Calculated properties

ZrCo$_6$Ge$_6$ (P6/mmm), ε$_{biax}$ = +3% in the (0001) plane, all other strains zero | PBE | electronic DOS in a window of about ±0.4 eV centered on the Fermi energy 0.824 states/eV per atom | energy relative to the unstrained structure 25.07 meV per atom | average of the two in-plane principal stresses (tension taken as positive) 9.335 GPa